Calculated properties

compound & symmetry & case & functional & remark & surface formation energy [J/m^2] \\
\hline
orthorhombic Cd3SeS2 & Cmc2_1 & (110) surface plane, film thickness 6.3 Å & GGA-PBEsol & - & 0.39 \\
cubic AgNaO & F-43m & (110) surface plane, film thickness 9.9 Å & r²SCAN & doubtful: it includes the strain energy of another functional's geometry & 0.35 \\
monoclinic Co2AsSb & Cm & (010) surface plane, film thickness 11.0 Å & r²SCAN & doubtful: it includes the strain energy of another functional's geometry & 1.20 \\
L10 NiPt & P4/mmm & (110) surface, 3.8 Å film & EAM (force field) & - & 2.57 \\
cubic Al3Cu & Pm-3m & (111) surface plane, film thickness 9.0 Å & EAM (force field) & - & 1.09 \\
red ZnP2 & - & (001) surface plane, film thickness 9.2 Å & PET-OMat-S (machine-learned potential) & - & 0.47 \\
AgCuNiSn & Pmn21 & (100) surface, 4.5 Å film & GGA-PBE & - & 0.82 \\
tetragonal Ga2InAs3 & I-4m2 & (100) surface plane, film thickness 4.2 Å & rVV10 & - & 0.55 \\
Mg2SSe & P4/mmm & (110) surface, 8.0 Å film & r²SCAN+rVV10 & doubtful: it includes the strain energy of another functional's geometry & 0.56 \\
tetragonal NbP & I4_1md & (110) surface plane, film thickness 3.5 Å & DFT-LDA & doubtful: it includes the strain energy of another functional's geometry & 2.52 \\
eta-AuSn4 & Ccce & (001) surface, 13.0 Å film & r²SCAN+rVV10 & doubtful: it includes the strain energy of another functional's geometry & 0.66 \\
hexagonal Al2CuAg & P-6m2 & (11-20) surface plane, film thickness 4.3 Å & r²SCAN+SOC & doubtful: it includes the strain energy of another functional's geometry & 1.21 \\